Simulation summary

[r²SCAN] IrNiSi2Sr (No. 119): electric field gradient V_zz at Ir = -8.65 ×10²¹ V/m², asymmetry parameter of the electric field gradient at Ir = 0.00, Ir NQCC (absolute value) = 171 MHz, max. NQR freq. (Ir) = 85.4 MHz
[r²SCAN] AuB2Rh5Sc2 (No. 127): electric field gradient V_zz at Au = 3.82 ×10²¹ V/m², asymmetry parameter of the electric field gradient at Au = 0.00